| compound | case | theory | remark | E(Ge at site) − E(Ge at mid-film), negative if favorable [eV per Ge] |
|---|---|---|---|---|
| free-standing Hf0.5Zr0.5O2 slab (parent phase: polar orthorhombic Pca21, orientation: (111), cation layers: 6) | polar axis c, Hf and Zr in alternate planes, with 1 × (OH⁻ added on the positive face and H⁺ added on the negative face), doped with 1 Ge for Hf per 45 Å² cell, dopants in the outermost cation layer at the polarization's positive face | one-shot HSE06 on r2SCAN+rVV10 orbitals and geometries | the same calculation in r2SCAN+rVV10 missed its lab check | -0.808 |
| antipolar o-ZrO2 (001) film (Pbca, freestanding, 6 cation layers thick) | indexed on a 10.1 × 5.3 × 5.1 Å cell, clean surfaces, 1 Ge substituting for Zr per 53 Å² cell, dopants in the surface cation layer | one-shot HSE06 on r2SCAN+rVV10 orbitals and geometries | the same calculation in r2SCAN+rVV10 missed its lab check | -1.459 |